Mo3 Se2 Sn1 Te6 in Imm2, #44 | LDA (remark: doubtful: it includes the strain energy of another functional's geometry) | ΔHf -0.21 eV/atom